DFT results

Calculations on an O atom (bonded to 2 In and 1 Zn at 1.94 to 2.10 Å) (the higher in coupling of 2 such) in amorphous phase of InGaZnO4 (3 K/ps quench) (sample 3, generated by quenching, no defect introduced) with HSE06 on r2SCAN geometries (remark: such values missed their lab check; a learned potential made the glass) yield a ¹⁷O C_Q of 6.02 MHz.